Task: estimate the r2SCAN+rVV10 shifted to the HSE06 gap result for TlPaBr₆ (R-3).
Answer: refractive index at long wavelengths 2.00, electronic permittivity 4.02, refractive index at 589 nm 2.10, birefringence at long wavelengths 0.007, birefringence at 589 nm 0.002 and Abbe number 12